First-principles data

Crystal  System  Functional  Remark  Result
reaction Ni(Me-amd)* + H* → Ni* + HMe-amd* on Si-terminated NiSi2(111)  HMe-amd: N,N'-dimethylacetamidine, Me-amd: N,N'-dimethylacetamidinate  harmonic transition-state theory on optB88-vdW//rev-vdW-DF2  the same calculation in rev-vdW-DF2 missed its lab check on barriers  log10 of the forward rate constant in s⁻¹ (200 °C, per site at unit coverages) -3.6; log10 of the forward rate constant in s⁻¹ (300 °C, per site at unit coverages) -0.7; log10 of the forward rate constant in s⁻¹ (400 °C, per site at unit coverages) 1.4; log10 of the backward rate constant in s⁻¹ (300 °C, per site at unit coverages) 6.9
reaction Al(MeCp)I2* → Al(MeCp)I* + I* on Al/Sc-terminated Al3Sc(111)  -  harmonic transition-state theory on optB88-vdW//rev-vdW-DF2  the same calculation in rev-vdW-DF2 missed its lab check on barriers  log10 of the forward rate constant in s⁻¹ (200 °C) 11.3; log10 of the forward rate constant in s⁻¹ (300 °C) 11.5; log10 of the forward rate constant in s⁻¹ (400 °C) 11.6; log10 of the reaction probability per collision from the gas (300 °C) 0.0
Al(CH3)3* dissociation into Al(CH3)2* and CH3* on F-precovered Mo(110) (7.1 F/nm²)  1.12 nm² surface supercell  harmonic transition-state theory on r²SCAN+rVV10//rev-vdW-DF2  the same calculation in rev-vdW-DF2 missed its lab check on clean surfaces' barriers; the layer rearranges into a higher form than its reference, and a lower one may exist; no saddle, as the path falls straight to the products; may be too fast, as any rise to the separated fragments isn't counted  log10 of the forward rate constant in s⁻¹ (200 °C) 13.0; log10 of the forward rate constant in s⁻¹ (300 °C) 13.1; log10 of the forward rate constant in s⁻¹ (400 °C) 13.1; log10 of the reaction probability per collision from the gas (300 °C, if the layer doesn't block it) 0.0
cyclo[CH2CH2CH2CHCHCH]* → chd* + H* on Ru(10-11)  chd: 1,3-cyclohexadiene  harmonic transition-state theory on RPBE//rev-vdW-DF2  -  log10 of the forward rate constant in s⁻¹ (200 °C) 13.0; log10 of the forward rate constant in s⁻¹ (300 °C) 13.0; log10 of the forward rate constant in s⁻¹ (400 °C) 13.0; log10 of the backward rate constant in s⁻¹ (300 °C, per site at unit coverages) 9.5
SiHF2* → SiF2* + H* on the Si-terminated TaSi2(10-12) surface  -  harmonic transition-state theory on r²SCAN+rVV10//rev-vdW-DF2  the same calculation in rev-vdW-DF2 missed its lab check on barriers  log10 of the forward rate constant in s⁻¹ (200 °C) 10.7; log10 of the forward rate constant in s⁻¹ (300 °C) 11.2; log10 of the forward rate constant in s⁻¹ (400 °C) 11.5; log10 of the backward rate constant in s⁻¹ (300 °C, per site at unit coverages) 9.4
C-O bond scission in adsorbed CO to give C* + O* on Al/Rh-terminated RhAl(110)  -  harmonic transition-state theory on optB88-vdW//rev-vdW-DF2  the same calculation in rev-vdW-DF2 missed its lab check on barriers  log10 of the forward rate constant in s⁻¹ (200 °C) -15.8; log10 of the forward rate constant in s⁻¹ (300 °C) -10.9; log10 of the forward rate constant in s⁻¹ (400 °C) -7.5; log10 of the backward rate constant in s⁻¹ (300 °C, per site at unit coverages) 0.9; log10 of the reaction probability per collision from the gas (300 °C) -11.2
the reaction CF3C(O)CCO* → CC(CF3)O* + CO* on Ir(211)  -  harmonic transition-state theory on rev-vdW-DF2  this method missed its lab check on barriers  log10 of the forward rate constant in s⁻¹ (200 °C) 6.9; log10 of the forward rate constant in s⁻¹ (300 °C) 8.1; log10 of the forward rate constant in s⁻¹ (400 °C) 9.0; log10 of the backward rate constant in s⁻¹ (300 °C, per site at unit coverages) -4.3
CHNH* decomposition to HCN* + H* on the Si termination of C49-TiSi2(021) in the a < c < b cell setting  -  harmonic transition-state theory on optB88-vdW//rev-vdW-DF2  the same calculation in rev-vdW-DF2 missed its lab check on barriers  log10 of the forward rate constant in s⁻¹ (200 °C) 5.4; log10 of the forward rate constant in s⁻¹ (300 °C) 6.7; log10 of the forward rate constant in s⁻¹ (400 °C) 7.6; log10 of the backward rate constant in s⁻¹ (300 °C, per site at unit coverages) 4.0
bond scission in Ta(CH2)(CH3)2Cl2* to give Ta(CH3)2Cl2* and CH2* on the N-terminated ε-TaN(10-11) slab  -  harmonic transition-state theory on optB88-vdW//rev-vdW-DF2  the same calculation in rev-vdW-DF2 missed its lab check on barriers  log10 of the forward rate constant in s⁻¹ (200 °C) 7.6; log10 of the forward rate constant in s⁻¹ (300 °C) 8.6; log10 of the forward rate constant in s⁻¹ (400 °C) 9.3; log10 of the backward rate constant in s⁻¹ (300 °C, per site at unit coverages) 5.6
the reaction CF4* → CF3* + F* on Rh(211)  -  harmonic transition-state theory on r²SCAN+rVV10//rev-vdW-DF2  the same calculation in rev-vdW-DF2 missed its lab check on barriers; the energy of spin polarization is rev-vdW-DF2's; may be too high, as its change with spin is borrowed; the slab's lower magnetic state isn't used  log10 of the forward rate constant in s⁻¹ (200 °C) -5.6; log10 of the forward rate constant in s⁻¹ (300 °C) -2.3; log10 of the forward rate constant in s⁻¹ (400 °C) 0.1; log10 of the backward rate constant in s⁻¹ (300 °C, per site at unit coverages) -10.7; log10 of the reaction probability per collision from the gas (300 °C) -14.7
the reaction CF3C(O)CC(O)O* → CF2C(O)CC(O)O* + F* on Cu(111)  -  harmonic transition-state theory on rev-vdW-DF2  this method missed its lab check on barriers  log10 of the forward rate constant in s⁻¹ (200 °C) 4.4; log10 of the forward rate constant in s⁻¹ (300 °C) 6.0; log10 of the forward rate constant in s⁻¹ (400 °C) 7.0; log10 of the backward rate constant in s⁻¹ (300 °C, per site at unit coverages) 10.9
reaction Ni(CH3CH(CH2)CH3)Cl* → Ni(CH3C(CH2)CH3)Cl* + H* on Al/Ni-terminated NiAl(110)  -  harmonic transition-state theory on r²SCAN+rVV10//rev-vdW-DF2  the same calculation in rev-vdW-DF2 missed its lab check on barriers; the barrier may be too low, as DFT didn't follow the whole path  log10 of the forward rate constant in s⁻¹ (200 °C) 9.2; log10 of the forward rate constant in s⁻¹ (300 °C) 9.9; log10 of the forward rate constant in s⁻¹ (400 °C) 10.4; log10 of the backward rate constant in s⁻¹ (300 °C, per site at unit coverages) 5.4
loss of one Cl atom from adsorbed SiH3Cl to the surface, forming SiH3* and Cl*, on Si-terminated MoSi2(112) in the tetragonal phase  -  harmonic transition-state theory on RPBE//rev-vdW-DF2  the reactant is unbound in this method, so this means little  log10 of the forward rate constant in s⁻¹ (200 °C) 6.0; log10 of the forward rate constant in s⁻¹ (300 °C) 6.9; log10 of the forward rate constant in s⁻¹ (400 °C) 7.6
the reaction SiBr2I2* → SiBr2I* + I* on Si-terminated Mo3Si(110)  -  harmonic transition-state theory on RPBE//rev-vdW-DF2  the barrier may be too low, as DFT didn't follow the whole path; the saddle is mainly another motion than the bond's breaking  log10 of the forward rate constant in s⁻¹ (200 °C) 10.4; log10 of the forward rate constant in s⁻¹ (300 °C) 10.8; log10 of the forward rate constant in s⁻¹ (400 °C) 11.1; log10 of the backward rate constant in s⁻¹ (300 °C, per site at unit coverages) 5.3; log10 of the reaction probability per collision from the gas (300 °C) -0.8
the reaction CH3CH2CH2C* → CH3CH2CHC* + H* on Co/Si-terminated CoSi(100)  -  harmonic transition-state theory on r²SCAN+rVV10//rev-vdW-DF2  the same calculation in rev-vdW-DF2 missed its lab check on barriers; the slab's lower magnetic state isn't used  log10 of the forward rate constant in s⁻¹ (200 °C) 6.8; log10 of the forward rate constant in s⁻¹ (300 °C) 8.1; log10 of the forward rate constant in s⁻¹ (400 °C) 8.9; log10 of the backward rate constant in s⁻¹ (300 °C, per site at unit coverages) 10.8
surface reaction CHOH_ads → COH_ads + H_ads on single-crystal Co(0001)  -  harmonic transition-state theory on r²SCAN+rVV10//rev-vdW-DF2  the same calculation in rev-vdW-DF2 missed its lab check on barriers; no saddle was found on the path  log10 of the forward rate constant in s⁻¹ (200 °C) 11.7; log10 of the forward rate constant in s⁻¹ (300 °C) 12.1; log10 of the forward rate constant in s⁻¹ (400 °C) 12.4; log10 of the backward rate constant in s⁻¹ (300 °C, per site at unit coverages) 5.8